formula, symmetry, system, method, maximum principal index of refraction at λ = 633 nm
scheelite-type BaWO4, I41/a, "gap: G0W0, wavelength: 633, height: 127", "r2SCAN with the gap of G0W0 from r2SCAN, with independent particles", 1.83
barium lanthanum tantalum oxide Ba2LaTaO6, "C2/m, no. 12", -, "r2SCAN with the gap of HSE06, with independent particles", 2.06